Simulation summary

| Crystal | Symmetry | System | Method | Remark | Result |
|---|---|---|---|---|---|
| monoclinic Ta4V4Ga3Ge | P2/m | - | r2SCAN+SOC | - | E_form -0.29 eV/atom |
| V6RuPd | Pm-3 | neutral V-on-Ru antisite, 32-atom cell | MS-PBEl | - | DOS within ~0.4 eV of E_F 0.932 states/eV per atom |
| BiSb3S3Te3 | - | point defect Mg_Bi in a sheet, on 1 of 4 sublattice sites | DFT-PBEsol | doubtful | work function 5.29 eV |
| orthorhombic Co2NiCuAl4 | Amm2 | neutral point defect V_Cu, relative to the pure elements, supercell of 32 atoms | SevenNet-l3i5 (machine-learned potential) | - | E_f 0.02 eV |
| monoclinic Sr2Ni2As2N | C2/m | point defect Sn_As, on 1 of 8 sublattice sites | rev-vdW-DF2 | - | DOS within ~0.4 eV of E_F 0.602 states/eV per atom |
| hexagonal Ba5InAl5 | P-6m2 | point defect Ga_Al (4-fold site), on 1 of 15 sublattice sites | DFT (r2SCAN) | doubtful: the cells may differ in a second way, such as a distortion that only some of them made, so their differences needn't come from the stated change | DOS within ~0.4 eV of E_F 0.579 states/eV per atom |
| tetragonal ZnAl2GeN4 | I-42m | point defect Ag_Zn, on 1 of 5 sublattice sites | hybrid DFT (HSE06) | - | theoretical largest spacing between adjacent energy levels near the Fermi level 2.498 eV; theoretical energy gap between occupied and unoccupied states 0.770 eV; net magnetic moment of the simulation cell (spin only) 1 μ_B; maximum spin magnetic moment on a single atom 0.286 μ_B |
| Cu2InAlO4 | Pmma | - | DFT (r2SCAN) | - | cell length a 11.40 angstrom; length of lattice vector b 3.056 angstrom; unit cell dimension c 5.415 angstrom |